First-principles data

When a surface Mo atom (bonded to 10 Mo, and to N of the adsorbate; 0.1 Å above the adsorbate-free surface's top heavy atom) beside intact adsorbed SiH2(NMe2)2 on bare Mo(110) (coverage 0.89 per nm²) is calculated with r²SCAN ΔSCF on r²SCAN+rVV10 geometries (remark: its lab check passed, but had no case like this), the Mo 3d5/2 core-level binding energy (CLBE, Fermi-level reference, aligned to one measured peak) is 227.85 eV, the ΔEB(Mo 3d5/2) relative to the substrate line is -0.05 eV, the Mo 3d5/2 core-level shift excluding final-state screening, relative to the same line of the substrate is 0.10 eV and the final-state contribution to the Mo 3d5/2 core-level shift relative to the substrate peak is -0.15 eV.
We ran RPBE ΔSCF on r²SCAN+rVV10 geometries on a Mo atom (in F4Mo; bonded to 4 F, and to Ta of the surface) of reacted MoF6 (split into F4Mo (on Ta) and 2 × F (on Ta)) on bare θ-TaN(0001), ending in Ta (surface concentration Γ = 1.12 nm⁻²) (remark: its lab check passed, but had no case like this; the surface is metastable, as it has a lower form; its calibration, in a metal, may not carry over; other products may be lower; less sure for a transition metal in a compound) and found that its Mo 3d5/2 core-level binding energy (CLBE, Fermi-level reference, aligned to one measured peak) is 229.07 eV.
We ran HSE06 ΔSCF on r²SCAN+rVV10 geometries on a Mo atom (in ClMoO2; bonded to 2 O and Cl, and to As of the surface) of the adsorbed product of the step MoO2Cl2 → MoO2Cl* + Cl* on pristine InAs (110) facet (surface concentration Γ = 0.64 nm⁻²) (remark: its lab check passed, but had no case like this; its calibration, in a metal, may not carry over; the product may have lower forms; less sure, as electrons probably drifted into a level that the hole pulls down; functionals disagree widely; less sure for a transition metal in a compound) and found that its BE(Mo 3d5/2) relative to E_vac of the surface prior to adsorption (single-line experimental calibration) is 236.29 eV.